ordered Sn0.5Ge0.5O (space group P4mm) / r2SCAN+rVV10 / bulk modulus B0: 52 GPa
LaNiPt4 (space group Cmmm) / SevenNet-l3i5 (machine-learned potential) / bulk modulus B0: 163 GPa
CoNi2Sn2S2 (space group C2/m) / PET-OMat-S (machine-learned potential) / bulk modulus B0: 79 GPa
Ba2Pt3O8 (space group R-3m) / DFT (LDA) / bulk modulus B0: 128 GPa
YTh (space group P4/mmm) / PET-MAD-S 1.6 (machine-learned potential) / bulk modulus B0: 33 GPa
Ni2InSb (space group Pmn2_1) / SevenNet-0 (machine-learned potential) / bulk modulus B0: 107 GPa
ZrW2N3 (space group Cmc21) / PET-MAD-S 1.6 (machine-learned potential) / bulk modulus B0: 296 GPa
Al5PSb3As (space group Cm) / PET-OMat-S (machine-learned potential) / bulk modulus B0: 57 GPa
Sn2GeSeTe2 (space group P3m1) / PET-OMAD-S (machine-learned potential) / bulk modulus B0: 38 GPa
cubic zinc monosulfide / DFT-PBE / bulk modulus B0: 68 GPa; vs experiment: bulk modulus 77 GPa (zincblende, low-temperature limit)
BiSb3Se3Te3 (space group Cm) / MACE-MPA-0+D3(BJ) (machine-learned potential) / bulk modulus B0: 33 GPa
ScNbSi2 (space group Pmn2_1) / DFT-PBE / bulk modulus B0: 138 GPa
Mg3ZnSe2S2 (space group P4/mmm) / SevenNet-l3i5 (machine-learned potential) / bulk modulus B0: 73 GPa
antifluorite Mg2Ge (space group Fm-3m) / DFT-PBE / bulk modulus B0: 50 GPa; vs experiment: bulk modulus 54.6 GPa (Voigt average from measured stiffnesses)
PtPd5Si3 (space group Amm2) / DFT-PBEsol / bulk modulus B0: 209 GPa
BaSrTiSnO6 (space group I-4) / rigid-ion Morse (force field) (remark: doubtful) / bulk modulus B0: 160 GPa